Q: What does r2SCAN+rVV10 give for CsNb4Br11 (Pmma, no. 51)?
A: The shear modulus is 16.6 GPa, the Young's modulus is 41.9 GPa, the Poisson ratio is 0.26, the density is 5.30 g/cm³, the hydrostatic bulk modulus is 25.7 GPa and the universal anisotropy index is 2.3.

Q: What does r2SCAN+rVV10 shifted to the HSE06 gap give for ferroelectric (NH4)2SO4?
A: The onset of direct absorption at 1 per μm is 8.62 eV, the calculated onset above band gap is 1.35 eV, the onset of direct absorption at 10 per μm is 9.29 eV, the direct absorption at 589 nm is 0.00 per μm and the efficiency of an ideal solar cell 0.5 μm thick by direct absorption is 0.0 %.

Task: estimate the r2SCAN result for BaCo2Si2 (I4/mmm).
Answer: resistivity times mean free path along worst axis 30.4 ×10⁻¹⁶ Ω m²

Task: estimate the r2SCAN result for Y4Mg3Co2 (P2/m, no. 10).
Answer: elastic constant (C44) 36.4 GPa, elastic constant (C55) 38.1 GPa, elastic constant (C66) 28.1 GPa, elastic constant (C15) 4.9 GPa, elastic constant (C25) 2.4 GPa and elastic constant (C35) -0.6 GPa

Q: What does r2SCAN+U give for BiMnAlO5 (Pbam, no. 55)?
A: The hole mass (along c) is 1.6 m_e, the hole mass (along b) is 1.8 m_e and the hole mass (along a) is 3.2 m_e.

Q: What does r2SCAN+U+rVV10 give for Tl4VBr7 (C2/m)?
A: The calculated band gap is 0.80 eV.

Task: estimate the r2SCAN result for ordered Ba0.5Ca0.5Zn (Amm2, no. 38).
Answer: electrons per atom (filled shells, Ba 5p) 6.0, band centre from the Fermi level (filled shells, Ba 5p) -14.12 eV, electrons per atom (filled shells, Zn 3d) 10 and band centre from the Fermi level (filled shells, Zn 3d) -7.33 eV

Q: What does r2SCAN+rVV10 give for Sc(IO3)3 (R-3, no. 148)?
A: The electron density of states mass is 2.6 m_e, the effective density of conduction states at 300 K is 1e+20 per cm³, the distance to the next conduction band is 0.08 eV, the hole mass is 7.4 m_e, the hole density of states mass is 12 m_e and the effective density of valence states at 300 K is 1.1e+21 per cm³.

Task: estimate the r2SCAN result for SrYbH2Cl2 (P4mm).
Answer: r2SCAN gap without the coupling 0.53 eV

Q: What does r2SCAN give for Ti2Ir2BiSb (Pm)?
A: The hole mass (along b) is 0.76 m_e, the hole mass (at 10° from the normal to the bc plane) is 0.92 m_e and the hole mass (at 10° from c) is 1.2 m_e.

Q: What does r2SCAN+U give for AgFeF5 (C2/c, no. 15)?
A: The calculated least direct gap is 1.23 eV.

Q: What does r2SCAN give for Sc4RhIn12 (Im-3m, no. 229)?
A: The volume is 22.6 Å³/atom.